DFT results

Pa4MnO10 in I4/m, no. 87; r2SCAN+U; enthalpy of formation -3.73 eV/atom
Fe4OF6 in C2/c; r2SCAN+U; enthalpy of formation -2.30 eV/atom
CuCrTeO6 in P42nm; r2SCAN+U; enthalpy of formation -1.39 eV/atom
ZnSc3C in Pm-3m, no. 221; DFT-r2SCAN; enthalpy of formation -0.52 eV/atom